First-principles data

[LAK on r2SCAN geometries] amorphous In-Zn oxide (In:Zn = 5:1), In atom (neighbours O at 2.09, 2.14, 2.14, 2.14 and 2.15 Å; nearest metal In at 3.13 Å; 5.09 Å from the defect) at an O vacancy (charge +1; the missing O was bonded to 3 In; nearest metals In at 1.9 Å, In at 2.0 Å, In at 2.1 Å, In at 3.5 Å and In at 3.8 Å) (remark: not checked against measurements; a learned potential made the glass; it may ionize in a larger cell; the isotropic part lacks core polarization; this form is never the stable one in HSE06): ¹¹⁵In isotropic hyperfine coupling constant = 114 MHz, principal value of A(¹¹⁵In) with the smallest magnitude = 112 MHz, ¹¹⁵In HFCC (intermediate-magnitude principal component) = 112 MHz, strongest principal hyperfine coupling to the indium-115 nucleus = 118 MHz
[PBEsol ΔSCF on r2SCAN+rVV10 geometries] gaseous bis(cyclopentadienyl)ruthenium (RuCp2), C atom (bonded to H, 2 C and Ru; one of 10 alike), in the isolated-molecule limit (remark: its lab check passed, but lacked some of these elements): C 1s core ionization energy (vacuum-level reference, calibrated using one measured peak) = 290.22 eV, C 1s binding energy shift relative to C bonded to 4 H in gas-phase CH4 = -0.62 eV
[rev-vdW-DF2] CCC adsorbed on Si-terminated ZrSi2(021) (axes c < a < b): d_min(C–Si), adsorbate C to surface Si = 1.79 angstrom, d_min(C–Zr), adsorbate C to surface Zr = 2.35 angstrom, longest carbon-carbon bond length in the adsorbate = 1.33 angstrom
[ωB97M-V//r2SCAN+rVV10] OH/AlN(0001) with NH2 and NH3 on the top-layer Al atoms in a 3:1 ratio, not dissociated, surface concentration 1.00E14 cm-2 (remark: not checked against measurements; the slab has an unscreened polarization field): electronic adsorption energy ΔE_ads, exothermic negative = -0.46 eV